Computed values

| crystal | space group | case | theory | remark | result |
|---|---|---|---|---|---|
| loss of one Cl atom from adsorbed SiHCl2 to the Cu(111) surface, leaving SiHCl* and Cl* | - | - | rev-vdW-DF2 | not checked against measurements | ΔE_rxn (species adsorbed separately) 0.02 eV |
| amorphous InGaZnO4 quenched at 3 K/ps | - | In atom (bonded to 6 O; to 5 O without the defect; 2.70 Å from the defect) at interstitial H (charge +1; as a hydroxyl; nearest metals Zn at 2.4 Å, In at 2.6 Å, In at 2.7 Å, Zn at 2.9 Å and Zn at 3.0 Å) | LAK on r2SCAN geometries | such values missed their lab check, which had only other elements; a learned potential made the glass; the sign means little, as η is near 1 | C_Q(¹¹⁵In) -130 MHz |
| hexagonal La2O3 | - | P dopant on a La site | HSE | - | d_min(P–O), q = +2 1.54 Å; P off-site displacement, q = +2 0.85 Å; d_min(P–O), q = 0 1.64 Å; P off-site displacement, q = 0 0.10 Å |
| HfO2 | Pca21 | O monovacancy, at the O site with 4 Hf neighbors (average distance 2.18 Å), spin moment 0 μB in the 0 charge state and 1 μB in the -1 charge state | DD-r2SCAN | - | total mass-weighted distortion ΔQ (0/-1) 2.68 amu^½ Å; peak atomic displacement for the 0/-1 charge-state pair 0.14 Å |